Computed values

Compound; Case; Theory; Result
third transition state in the aqueous cleavage of the Si-N bond of Si(NHSiH3)2(OH)-NHSiH3 (a cluster model of silicon nitride) by H3PO4 with H3O⁺; "3 further explicit waters, etchant at 1 mol/L, its parts already together, associative path; at this point: Si-N breaks"; B3LYP-D4/C-PCM; "silicon–nitrogen separation along the bond to the leaving group 2.682 Å; modulus of the imaginary frequency ω_i 88 cm^-1"
second intermediate along the H3PO4-mediated Si–N hydrolysis pathway of an aqueous Si(NHSiH3)(OH)2-NHSiH3 cluster representing Si3N4; "3 further explicit waters, etchant at 1 mol/L, associative path; at this point: adduct"; B3LYP-D4/C-PCM; silicon–nitrogen separation along the bond to the leaving group 2.047 Å